{"compound": "Pd₃In", "space_group": "Pmmn, orthorhombic", "method": "r²SCAN", "bulk resistivity at room temperature [μΩ-cm]": 6}
{"compound": "Ca3SbI3", "space_group": "Pm-3m", "method": "HSE06", "theoretical bandgap [eV]": 2.1}
{"compound": "Ag₂MgF₄", "space_group": "I4/mmm, tetragonal", "method": "DD-r2SCANH with spin-orbit coupling", "DD-r²SCANH direct–fundamental gap difference E_g,dir − E_g [eV]": 0.25}
{"compound": "ErIrSn", "space_group": "P-62m, hexagonal", "method": "PBEsol, harmonic", "PBEsol average force constant of tin [N/m]": 155}
{"compound": "Ba₂HfSe₄", "space_group": "I4/mmm, tetragonal", "method": "r²SCAN", "frequency of the lowest Γ-point optical mode [cm⁻¹]": 37, "maximum zone-center phonon frequency without the nonanalytic correction [cm⁻¹]": 232}
{"compound": "beta-K2SO4-type Cs₂ZnCl₄", "method": "HSE06", "theoretical minimum vertical gap between the valence and conduction bands [eV]": 6.11}
{"compound": "Li₄MgSb₂", "space_group": "R3m, rhombohedral", "method": "r²SCAN", "volume [Å³/atom]": 20}
{"compound": "Cu₂Si₃P₅", "space_group": "I-4m2, tetragonal", "method": "r²SCAN", "mass density [g/cm3]": 3.42, "decomposition energy (negative if stable) [meV/atom]": 76, "cohesive energy E_c [eV atom⁻¹]": 4.06, "DOS(E_F) [per eV per atom]": 0.25}
{"compound": "CaZn₂P₂", "space_group": "P-3m1, trigonal", "method": "r²SCAN", "magnetic moment per atom [μB/atom]": 0.0}
{"compound": "Na₂NiO₂", "space_group": "Immm, orthorhombic", "method": "HSE06", "theoretical minimum vertical gap between the valence and conduction bands [eV]": 3.59}
{"compound": "SbOF", "space_group": "P2₁, monoclinic", "method": "r2SCAN+rVV10", "shear elastic modulus [GPa]": 17.2, "elastic modulus (E) [GPa]": 41.7}
{"compound": "RaAu", "space_group": "Pm-3m, cubic", "method": "r2SCAN, for the best-conducting or the mean polarisation", "lowest plasmon energy ħω_p (highest-conductivity or averaged polarization) [eV]": 2.57}
{"compound": "Th₃Al₂C₄", "space_group": "P2/m, monoclinic", "method": "r²SCAN", "formation energy per atom [eV atom⁻¹]": -0.4}
{"compound": "Ba₂CaCl₆", "space_group": "Immm, orthorhombic", "method": "r2SCAN+rVV10", "theoretical bandgap [eV]": 5.6}
{"compound": "Cs3Zr4Se8", "space_group": "Pm", "method": "r2SCAN+rVV10", "magnetic moment per atom [μB/atom]": 0.0}
{"compound": "NaLi₃SiO₄", "space_group": "I4₁/a, tetragonal", "method": "r²SCAN", "mass density [g/cm3]": 2.49, "decomposition energy (negative if stable) [meV/atom]": -29, "cohesive energy E_c [eV atom⁻¹]": 4.94}
{"compound": "K₂CaGe₂Te₂O₁₂", "space_group": "C2/m, monoclinic", "method": "HSE06+D3", "formation energy per atom [eV atom⁻¹]": -1.6}
{"compound": "SrCu2In", "space_group": "R-3m", "method": "r²SCAN", "decomposition energy (negative if stable) [meV/atom]": 72, "DOS(E_F) [per eV per atom]": 0.49}
{"compound": "Ca3Cu4Ge", "space_group": "I4/mcm", "method": "r²SCAN", "formation energy per atom [eV atom⁻¹]": -0.1}
{"compound": "Li₆BeO₄", "space_group": "Cmcm, orthorhombic", "system": "temperature: 300, bands: hse06, carriers: holes, doping: 19", "method": "r2SCAN's bands fitted to HSE06's (with spin-orbit coupling)", "E_CBM − E_VBM of the bands used (HSE06+SOC) [eV]": 7.06}
{"compound": "CaYCo₄B₄", "space_group": "P4/mmm, tetragonal", "method": "r2SCAN, from the optical spectrum", "intraband plasma frequency [eV]": 3.50}
{"compound": "MgIn₂Se₄", "space_group": "Imma, orthorhombic", "method": "r2SCAN+rVV10", "effective mass of electrons [m0]": 0.09}
{"compound": "ordered BiSI₀.₅Br₀.₅", "space_group": "Pmm2, orthorhombic", "method": "r2SCAN+rVV10", "formation energy per atom [eV atom⁻¹]": -0.5}
{"compound": "Cs₂Se₃S₂", "space_group": "P2₁2₁2₁, orthorhombic", "method": "r2SCAN+rVV10", "mass density [g/cm3]": 4.09, "decomposition energy (negative if stable) [meV/atom]": 4, "cohesive energy E_c [eV atom⁻¹]": 3.02}